{"formula": "HfCuGe", "sg": "P6₃mc, #186", "case": "on the lattice of HfCuSn", "xc": "hybrid DFT (HSE06)", "calculated band gap [eV]": 0.00}
{"formula": "InSb", "case": "+1.2% uniaxial strain along [001]", "xc": "DFT-PBEsol", "calculated band gap [eV]": 0.00, "measured": "unstrained InSb (zincblende, F-43m): band gap 0.17 eV (300 K)"}
{"formula": "ordered Si₀.₁Ge₀.₉", "sg": "I4̄m2, #119", "case": "-0.8% uniaxial strain along [110]", "xc": "hybrid DFT (HSE06)", "calculated band gap [eV]": 0.86}
{"formula": "ScMoN₃", "sg": "Cmcm, #63", "xc": "M06-SX", "calculated band gap [eV]": 1.66}
{"formula": "Hf₄N₂AsTe", "sg": "P6̄m2, #187", "case": "on the lattice of Hf4C2AsTe", "xc": "hybrid DFT (HSE06)", "calculated band gap [eV]": 0.00}
{"formula": "CaLi₂SiSTe₃", "sg": "Cm, #8", "xc": "DD-PBE0", "calculated band gap [eV]": 1.94}
{"formula": "GaAl₂PAs₂", "sg": "P3m1, #156", "case": "at 1 GPa", "xc": "WC", "calculated band gap [eV]": 1.15}
{"formula": "IrGaS", "sg": "Pmn2₁, #31", "xc": "hybrid DFT (HSE06)", "calculated band gap [eV]": 1.26}
{"formula": "ordered Hg₀.₁₂₅Zn₀.₈₇₅S₀.₇₅Te₀.₂₅", "sg": "P3m1, #156", "case": "+1% biaxial strain in the (0001) plane", "xc": "TPSSh", "calculated band gap [eV]": 0.86}
{"formula": "CsInF2Cl2", "sg": "P4/mmm", "xc": "RS-DDH", "calculated band gap [eV]": 6.72}
{"formula": "ordered Mg₀.₅Cd₀.₅Se", "sg": "R3m, #160", "xc": "DD-PBE0+SOC", "calculated band gap [eV]": 2.40}
{"formula": "ordered Mg₀.₂₅Hg₀.₇₅Te", "sg": "P4̄3m, #215", "xc": "hybrid DFT (HSE06)", "calculated band gap [eV]": 0.70}